Computed values

formula, symmetry, method, calculated smallest direct gap [eV]
CdTaVO6, P-1, DFT-PBEsol, 2.254